Computed values

| Formula | System | Method | Length of the shorter of the two newly formed Si–C bonds in the product [angstrom] | Product Si–C distance for the longer of the two bonds formed in the reaction [angstrom] |
|---|---|---|---|---|
| otherwise H-covered 4H-SiC(0001) with bilayer steps | reaction SiHCl(g) → SiHCl* (addition to dangling bonds; the Si atom bridges the two sites) at two neighbouring atoms of a step's edge (bare C and bare C), 2.62 nm² cell | r2SCAN+rVV10 | 1.97 | 2.01 |